First-principles data

binary-encounter-Bethe (BEB) theory on G0W0 levels//ωB97X-D3(BJ) run on gaseous SbH2(SiH3), name: dihydrido(silyl)antimony (remark: not checked against measurements) finished: total electron impact ionisation cross-section at 70 eV = 10.5 Å², total electron impact ionisation cross-section at 100 eV = 9.55 Å², total electron impact ionisation cross-section at 200 eV = 6.85 Å², total electron impact ionisation cross-section at 500 eV = 3.71 Å², total electron impact ionisation cross-section at 1000 eV = 2.18 Å²
PBEsol ΔSCF on r²SCAN+rVV10 geometries run on hydroxylated hexagonal La2O3(0001) (10.0 OH/nm²), Cl atom (in CH3AlCl; bonded to Al, and to La of the surface; accepting 2 H bonds from O) of the adsorbed product of the step O-H* + AlMe2Cl → O-AlMeCl* + CH4, coverage 0.83 per nm² (remark: its lab check passed, but had no case like this; one of several forms of this termination; the surface is metastable, as it has a lower form; the product may have lower forms; a little less sure, as it converged slowly) finished: Cl 2p3/2 BE (vs. E_vac of the adsorbate-free surface, one-point calibration to experiment) = 202.97 eV
transition-state theory on PBEsol run on a single Ta adatom on Ru(10-10) (remark: the same calculation in r2SCAN+rVV10 missed its lab check on barriers) finished: adatom hop rate per path along the easy diffusion direction at 25 °C = 6.4e+07 s⁻¹, adatom hop rate per path along the easy diffusion direction at 100 °C = 5.9e+08 s⁻¹, adatom hop rate per path along the easy diffusion direction at 250 °C = 7.4e+09 s⁻¹, adatom hop rate per path along the easy diffusion direction at 400 °C = 3e+10 s⁻¹
ωB97M-V/C-PCM//B3LYP-D4 run on reaction in water from reactants H3PO4 and Al(OH)2(NH2)(H2O) to products NH3 and P(O)(OH)2(OAl(OH)2(H2O)), undissociated molecules at 1 mol/L in pure water, no explicit solvent (remark: checked against only a few measurements) finished: reaction free energy at 25 °C = -18.1 kJ mol⁻¹
transition-state theory on HSE06-D3(BJ)//r²SCAN+rVV10 run on Ge(100)-(2×1) with 0.5 ML SH and 0.5 ML H, one of each per dimer, every SH on the same side of the dimer row, reaction S-H* + Si2Cl6 → S-Si(SiCl3)Cl2* + HCl (first ligand exchange; SiCl3 = trichlorosilyl), 1.28 nm² cell (remark: r2SCAN+rVV10 missed its lab check on barriers) finished: log10 of the number of barrier crossings per second per free site from the gas at 1 Torr, 100 °C = -5.0, log10 of the number of barrier crossings per second per free site from the gas at 1 Torr, 200 °C = -4.1, log10 of the number of barrier crossings per second per free site from the gas at 1 Torr, 300 °C = -3.4, log10 of the number of barrier crossings per second per free site from the gas at 1 Torr, 400 °C = -2.9, common logarithm of the rate constant in s⁻¹ for the adsorbed reactant to cross the barrier at 100 °C = 0.4, common logarithm of the rate constant in s⁻¹ for the adsorbed reactant to cross the barrier at 200 °C = 2.8
HSE06 on r²SCAN geometries run on a-InGaZnO4 at a low density of 4.75 g/cm³, H atom (neighbours Zn at 1.58 Å (which has 3 O); nearest O at 2.53 and 3.04 Å; H at 1.54 Å) at two interstitial H from a split H2 (charge 0; as one H on metal and a hydroxyl; the metals nearest to either H are Zn at 1.6 Å, Ga at 2.5 Å, Zn at 2.5 Å, Ga at 3.2 Å and In at 3.7 Å) (remark: such values missed their lab check, which had only other elements; a learned potential made the glass) finished: ²H quadrupole coupling constant C_Q = 0.063 MHz, electric field gradient asymmetry parameter = 0.23
r²SCAN+rVV10//rev-vdW-DF2 run on elementary reaction cyclo[C(CH2)CCCHCH]_ads → cyclo[C(CH)CCCHCH]_ads + H_ads over Al-terminated D023-type ZrAl3(110) (remark: the same calculation in rev-vdW-DF2 missed its lab check) finished: forward barrier E_a,fwd, referenced to the adsorbed reactant = 1.40 eV
DFT (r2SCAN) run on amorphous In-Ga-Zn-O (In:Ga:Zn = 1:1:4), Zn atom (bonded to 4 O; to 5 O without the defect; 2.41 Å from the defect) at interstitial H (charge +1; as a hydroxyl; nearest metals Zn at 2.4 Å, Zn at 2.5 Å, Zn at 2.5 Å, Zn at 2.7 Å and In at 3.2 Å) (remark: such values missed their lab check; a learned potential made the glass) finished: QCC C_Q for Zn-67 = -21.0 MHz, electric field gradient asymmetry parameter = 0.57
rev-vdW-DF2//r²SCAN+rVV10 run on H-covered Si(001)-2×1, strained by −3.0% in its plane, neutral N atom on Si's site, 2.22 nm² cell (remark: r2SCAN+rVV10 missed its lab check; includes a rearrangement of the surface) finished: segregation energy from the ninth atomic layer to the top atomic layer (negative if favourable) = -0.68 eV, segregation energy, ninth to third atomic layer between the dimer rows, negative values favorable = 0.27 eV, third-layer under-dimer-row segregation energy relative to the ninth layer, negative if favourable = -0.42 eV, surface segregation energy from the 9th to the 4th atomic layer (between dimer rows), negative if favored = 0.16 eV, segregation energy L9 → L4 (under a dimer row), negative if segregation is favoured = -0.39 eV, E_seg(9→6), negative if favourable = 0.02 eV
r²SCAN+rVV10 run on otherwise H-covered Si(110), band of the Si-H stretch of SiH bonded to three Si (2 modes per cell) at the reacting site after the step SnH4(g) → SnH3* + H* (at two bonded surface atoms (bare Si and bare Si)), 1.3 nm² cell (remark: the product may have lower forms) finished: lowest harmonic frequency in the band = 2145 cm-1, upper end of the band's harmonic frequency range = 2163 cm-1
HSE06-D3(BJ)//r²SCAN+rVV10 run on (101) facet of anatase TiO2, fluorinated with 10.3 F per nm², reaction Ti(Me2amd)* + F* + H(Me2amd)(g) → Ti(Me2amd)2* + HF(g) (Me2amd = N,N'-dimethylacetamidinate) at a top Ti atom (originally bonded to 4 O and 2 F), 1.16 nm² cell (remark: not checked against measurements; a state may be metastable) finished: reaction energy of ligand uptake = 0.52 eV
transition-state theory on rev-vdW-DF2 with r²SCAN+rVV10's prefactor run on a single O adatom on monolayer MoTe2 (remark: the same calculation in r2SCAN+rVV10 missed its lab check on barriers) finished: adatom hop rate per path along the easy diffusion direction at 25 °C = 0.027 s⁻¹, adatom hop rate per path along the easy diffusion direction at 100 °C = 18 s⁻¹, adatom hop rate per path along the easy diffusion direction at 250 °C = 32000 s⁻¹, adatom hop rate per path along the easy diffusion direction at 400 °C = 2e+06 s⁻¹
DD-r²SCAN run on C-type Y2O3, Y-site Co, on the Y site with 6 O neighbours at a mean 2.28 Å, net spin 3 μB at charge -1 and 2 μB at charge -2, in a metastable form at charge -1 (remark: a lower electronic state was found; such values missed their lab check) finished: vertical photoionization energy for electron emission from charge state -2 = 2.49 eV
ωB97M-V/SMD//B3LYP-D4 run on the aqueous cleavage of the Si-Si bond of SiH2-Si on an edge of a ten-atom cage cut from silicon and capped with H, as on a (100) face (a cluster model of silicon) by HF2⁻ with NH4⁺, 3 further explicit waters, etchant at 1 mol/L, its parts already together, associative path (remark: this method missed its lab check; rough, as its top isn't a saddle; B3LYP-D4 and ωB97M-V disagree, so the saddle may be misplaced) finished: gas-phase electronic energy term in the Gibbs free energy barrier ΔG‡ at 25 °C = 102.8 kJ mol⁻¹, implicit solvation term in ΔG‡ (25 °C) = -51.0 kJ mol⁻¹, ZPE part of the Gibbs barrier (25 °C) = 0.9 kJ mol⁻¹, thermal enthalpy term ΔH‡_therm of the Gibbs energy of activation at 25 °C = 4.1 kJ mol⁻¹, −TΔS‡ at 25 °C = 43.9 kJ mol⁻¹
DD-PBE0 on HSE06 geometries run on HfZrO4 in Pc, Hf-site W, polar orthorhombic phase, Hf and Zr in alternate (001) planes, charge -1, spin 3/2, about C1 symmetry, nucleus: O with 1 Hf at 2.03 Å and 2 Zr at 2.03 to 2.14 Å, 2.8 Å from the atom with the most spin finished: ¹⁷O hyperfine coupling (A_xx + A_yy + A_zz)/3 = -9.97 MHz, ¹⁷O dipolar hyperfine coupling T (A∥ = a_iso + 2T) = -0.99 MHz, spin density integrated over the atom's Voronoi cell = 0.040 electrons
r²SCAN+rVV10 run on MFM capacitor at V = 0 (film: Pca21 Hf0.5Zr0.5O2 (001), both electrodes: W (110)), 8 cation planes thick, ordered alloy, bcc W strained to fit the film, abrupt single-domain model, polarization counted from cubic fluorite, with Pt in place of the metal of the electrode's first plane at its top interface, polarized away from the top interface, planes counted from the interface that the polarization points away from (remark: not checked against measurements; an electrode reconstructed) finished: electronic density of states D(E_F) in cation layer 1 = 0.051 per eV per cation, electronic density of states D(E_F) in cation layer 2 = 0.0031 per eV per cation, electronic density of states D(E_F) in cation layer 3 = 0.00020 per eV per cation, electronic density of states D(E_F) in cation layer 4 = 1.9e-05 per eV per cation, electronic density of states D(E_F) in cation layer 5 = 4.8e-05 per eV per cation, electronic density of states D(E_F) in cation layer 6 = 0.00060 per eV per cation